- a-HfO2 functionalized with OH at 6.7 groups/nm², P atom (bonded to 3 H, and to Hf of the surface) of intact adsorbed PH3, coverage 0.84 per nm²: r²SCAN on r²SCAN+rVV10 geometries (remark: one small patch, and a learned potential made the glass) Bader charge of P (ground state) 1.44 e, Bader charge of P (with the core hole, counting its charge) 0.31 e, adsorbate's gain of Bader electrons with the core hole (which overstates the charge transfer) 0.19
- aqueous [SnCl3(OH)3]²⁻, octahedral, singlet: ωB97M-V/SMD//B3LYP-D4 with no outer waters HOMO energy -9.573 eV, LUMO energy (may be a diffuse state) 0.322 eV, continuum solvation energy -764.8 kJ/mol, dipole moment (about the center of mass) 2.46 D
- unsupported 6-cation-layer (100) slab cleaved from ferroelectric o-ZrO2 (Pca21), polar axis c, 1×2 cell, bare, doped with 1 Sr for Zr and 1 O vacancy per 51 Å² cell, dopants in the outermost cation layer: one-shot HSE06 on r²SCAN+rVV10 orbitals and geometries (remark: not checked against measurements) solution energy (taking up rock-salt SrO and giving off monoclinic ZrO2) -0.681 eV per Sr
- AlN (wurtzite), Lu content 8.33% of cation sites, (0001) film at +2% biaxial strain, one quasi-random Al44Lu4N48 cell: r2SCAN (remark: not checked against measurements) static permittivity perpendicular to c (at fixed strain) 8.58, static permittivity along c (at fixed strain) 10.52
- Ta [Im-3m], free-standing 1.4 nm thick (110) film, 6 atomic layers: RPBE on rescaled r²SCAN geometries (remark: this method missed its lab check on elements' work functions) work function 4.58 eV
- SiO2 (amorphous, OH surface density 4.1/nm²), etch step (*O)Si(OH)3 + H3PO4(g) → *OH + Si(OH)3(OPO(OH)2)(g) (H3PO4 breaking the last Si-O back bond; once the site has reacted with 2 H2O), at the Si that starts bonded to O at 1.61, O at 1.61, O at 1.63 and O at 1.65 Å, whose 1.63 Å bond breaks, 1.45 nm² cell: transition-state theory on r²SCAN+rVV10 (remark: this method missed its lab check on barriers; a higher saddle may lie on the way; one patch of a glass that a learned potential made; one site of one small amorphous model; the products lie above the transition state; the surface is metastable, as it has a lower form) log10 of the rate of crossing the barrier in s⁻¹ (from the gas at 1 Torr, per free site, 600 °C) -3.8, log10 of the rate constant of crossing the barrier in s⁻¹ (from the adsorbed state, 25 °C) -20.0, log10 of the rate constant of crossing the barrier in s⁻¹ (from the adsorbed state, 250 °C) -6.8, log10 of the rate constant of crossing the barrier in s⁻¹ (from the adsorbed state, 600 °C) 0.2
- Gd-doped antipolar orthorhombic Pbca Hf0.5Zr0.5O2 with 6.25% Gd on the cation sites and 1.56% charge-compensating O vacancies on the O sites, clamped to the polar phase's (111) plane at -2% biaxial strain, in its own lowest orientation, one quasi-random Hf15Zr15Gd2O63 cell: HSE06 on r²SCAN+rVV10 geometries (remark: not checked against measurements; 4f levels left out) highest filled level relative to the polar Pca21 film's (aligned at the anions) -0.08 eV, lowest empty level relative to the polar Pca21 film's (aligned at the anions) -0.03 eV
- interstitial O in non-crystalline InGaZnO4, at a site where it rests at charge 0 as a peroxide ion, with O bonded to In at 2.24 Å, In at 2.25 Å, In at 2.30 Å, and O bonded to Ga at 2.09 Å, Ga at 2.32 Å: HSE06 (remark: a learned potential made the glass; not checked against measurements, and a related check on crystals missed; the RPA puts such levels lower in energy; one site in one model) transition level below conduction band (0/-2) 1.06 eV
- NiCl2(10-14) facet, reaction NiH* + Cl* + H2(g) → NiH2* + HCl(g) at a top Ni atom (originally bonded to 5 Cl), 1.44 nm² cell: r²SCAN+rVV10 (remark: not checked against measurements; a state may be metastable; includes a rearrangement of the surface) reaction energy of the ligand's uptake 1.15 eV
- *CH3CHC(C)O → *CH2CHC(C)O + *H over Mo(321): r²SCAN+rVV10//rev-vdW-DF2 (remark: not checked against measurements) reaction energy (each species adsorbed separately) -0.86 eV
- dissociative ionization of gaseous GaCl(OH2) to GaCl⁺ + H2O + 2e⁻ by electron impact: ωB97M-V//ωB97X-D3(BJ) (remark: not checked against measurements) thermochemical threshold energy at 0 K 10.22 eV
- α-aluminum oxide [R-3c], H_{i}-Mg_{Al}, in its lowest form at each charge: HSE06 (remark: not checked against measurements) relaxation volume (charge +2, Fermi level at the valence band top) 10.1 Å³, relaxation volume (charge +2, Fermi level at the conduction band bottom) 26.6 Å³